Simulation summary

Crystal	Case	Theory	Remark	Arrhenius activation energy of the surface reaction starting from the adsorbed state at 250 °C [eV]	Common logarithm of the forward reaction rate coefficient (per second, from the adsorbed state) at 250 °C	Base-10 logarithm of the reverse rate coefficient in s⁻¹ at 250 °C	log10 of the reactive uptake coefficient at 250 °C
methylated a-SiO<sub>2</sub> representing SiOCH, with surface densities of 2.8 nm⁻² for Si-CH<sub>3</sub> and 1.4 nm⁻² for OH	reaction O-H* + PH3 → O-PH2* + H2, 1.45 nm² cell, gas at 10 Pa	transition-state theory on HSE06-D3(BJ)//r2SCAN+rVV10	r2SCAN+rVV10 missed its lab check on sticking probabilities; one patch of a glass that a learned potential made; the slab may have a lower form	3.00	-17.7	-13.9	-28.4